Calculations on Ga2Si2S3O3 in P1 (on the lattice of Al2Si2S3O3) with HSE06 yield a calculated electronic band gap of 2.83 eV.